First-principles data

BEEF-vdW predicts that TiCo₆Al₆ [Immm, orthorhombic] (ε_biax = +2% in the (001) plane) has a magnetic moment per atom of 0.3 Bohr magnetons per atom. PBEsol predicts that Ba₂IrPdO₆ [Fm3̄m, cubic] has a calculated Eg of 0.0 eV. r2SCAN gives Nb3InN [Cmcm] a calculated Eg of 0.0 eV. PET-OMAD-S (machine-learned potential) gives ZrPt₂In [P4₂/mmc, tetragonal] a compression modulus of 141 GPa.